First-principles data

We ran r2SCAN meta-GGA on Sr2In3Bi2 (C2/m) and found that its enthalpy of formation is -0.5 eV per atom.

When OSY (Cmce) is calculated with r2SCAN meta-GGA, the enthalpy of formation is -2.9 eV per atom.

When AuBa4Pd (C2/c) is calculated with SevenNet-l3i5 (machine-learned potential), the enthalpy of formation is -0.5 eV per atom.

We ran r2SCAN+rVV10+SOC on AlPtTcTi (F-43m) and found that its enthalpy of formation is -0.9 eV per atom.